Formula, Symmetry, System, Method, Distance of the lithium atom from its nominal lattice position [angstrom]
4H-silicon carbide, P6₃mc, "Li(Si) defect, 4H polytype, quasi-cubic Si site, charge q = 0, spin moment 3 μB", r²SCAN, 0.05
beta-Si3N4, P63/m, "Li on Si's site, charge -3", r²SCAN, 0.06